Calculated properties

| compound | system | theory | remark | BE(Zn 2p3/2) relative to E_vac of the surface prior to adsorption (single-line experimental calibration) [eV] |
|---|---|---|---|---|
| ZnO(101̄0) (wurtzite, clean surface) | surface Zn atom (bonded to H and 3 O; 0.3 Å above the adsorbate-free surface's top heavy atom) beside reacted GeH4 (split into GeH3 (on O) and H (on Zn)), adsorption density 0.75 nm⁻² | PBEsol ΔSCF on r²SCAN+rVV10 geometries | its lab check passed, but had no case like this; its calibration, in a metal, may not carry over; other products may be lower | 1026.45 |